[DFT-r2SCAN] BaRaN2H2 (I4_1md): atomic volume = 18.3 Å³/atom
[DFT-r2SCAN] Cs3PO4 (Pnma): static dielectric constant ε0 = 8.5
[r2SCAN+rVV10] CuBiSe2 (Pnma): total magnetic moment per atom = 0.00 μB per atom
[r2SCAN, averaged at 300 K] ZnBa2TeO6 (Fm-3m): direction-averaged hole mass = 2.21 m0
[r2SCAN+rVV10] Ag2ZnTeI2 (P3m1): electron band mass = 0.16 m0
[DFT (LDA)] AlLiI4 (I-4): maximum longitudinal piezoelectric modulus e_max = 0.07 C/m2, highest effective piezoelectric coefficient d33 along any direction = 6.1 pC/N, peak longitudinal piezo voltage constant g = 129.0 mV m/N, largest shear piezoelectric strain coefficient in any orientation = 22.1 pC/N, hydrostatic charge constant (dh) = 0.0 pC/N, highest electromechanical coupling k² of a plate in the thickness-longitudinal mode = 0.5 %
[DFT-r2SCAN] CuSr2LiH6 (I4/mmm): theoretical density = 3.88 g/cm3, energy above the lowest-energy combination of other phases = 27 meV atom⁻¹, cohesive energy = 2.79 eV atom⁻¹
[a learned potential, on a structure that the potential relaxed and DFT didn't] Zr2SeS2 (P-3m1): volume after relaxation with a machine-learning interatomic potential instead of DFT = 21.13 Å³/atom, ΔEf with both energy and relaxation from an ML potential instead of DFT = -1.638 eV atom⁻¹, MLIP energy above competing phases (MLIP-relaxed structure, no DFT relaxation) = 120 meV atom⁻¹
[DFT-PBE] TlGeBr3 (R-3): calculated minimum direct band gap = 3.22 eV
[r2SCAN+rVV10] ordered K0.5Na0.5H (I-4m2): atomic volume = 17.9 Å³/atom
[DFT-PBE] Sn4LiKTe5 (I-4): m*e along the lightest axis = 0.28 m0, largest principal value of the conduction-band effective mass tensor = 0.39 m0, electron density-of-states effective mass = 1.09 m0, splitting between the lowest and next conduction bands at the conduction band minimum = 0.30 eV, minimum CB to CB+1 separation ΔE_min around the CBM = 0.16 eV, hole effective mass in the lightest direction = 0.28 m0
[DFT-r2SCAN] AlPS4 (P-42c): formation energy from the elements = -0.70 eV atom⁻¹
[DFT-HSE06] VBiBa2O6 (R-3): calculated minimum direct band gap = 1.82 eV
[r2SCAN+rVV10] BiRbCl3F (Pmma): lowest Γ-point optical vibrational wavenumber = -26 1/cm, frequency of the highest optical mode at the Γ point (LO–TO splitting included) = 370 1/cm
[DFT-r2SCAN] cubic CdTlF3: electron density-of-states effective mass = 1.32 m0, m*e along the lightest axis = 0.61 m0, largest principal value of the conduction-band effective mass tensor = 0.61 m0, splitting between the lowest and next conduction bands at the conduction band minimum = 3.66 eV, density of states effective mass of holes mdh = 6.95 m0, hole effective mass in the lightest direction = 1.07 m0
[DFT-PBEsol] α-GaPO4 (P3121): formation energy from the elements = -2.17 eV atom⁻¹ [experiment: formation enthalpy -1413 kJ/mol (trigonal)]
[DFT-r2SCAN] Al2Mg3N4 (P-3m1): theoretical density = 3.05 g/cm3, energy above the lowest-energy combination of other phases = 182 meV atom⁻¹, cohesive energy = 4.55 eV atom⁻¹ [experiment: Al2Mg3N4 (hexagonal): density 3.05 g/cm³]
[scattering in proportion to the density of states in r2SCAN with spin-orbit coupling] CuCl (I4_1/amd), temperature: 600, doping: 21: thermopower at 600 K for hole doping of 10²¹ cm⁻³ in the DOS scattering model = 221 μV K⁻¹
[DFT-r2SCAN] ReB2C (C2/m): atomic volume = 9.1 Å³/atom
[DD-r2SCANH with spin-orbit coupling] ordered Sr0.5Ca0.5TeO3 (P2_1/c): calculated Eg = 5.88 eV
[DFT-r2SCAN] Be5Zr (P6/mmm): total magnetic moment per atom = 0.00 μB per atom
[DFT-r2SCAN] Rh2BeH2 (P4/mmm): atomic volume = 8.3 Å³/atom
[DD-r2SCANH with spin-orbit coupling] SbSeI (P3m1): DD-r²SCANH Eg(min. direct) − Eg(fundamental) = 0.03 eV
[DFT-HSE06] Ra2TiO4 (I4/mmm): calculated minimum direct band gap = 3.40 eV, theoretical density = 8.26 g/cm3, energy above the lowest-energy combination of other phases = 79 meV atom⁻¹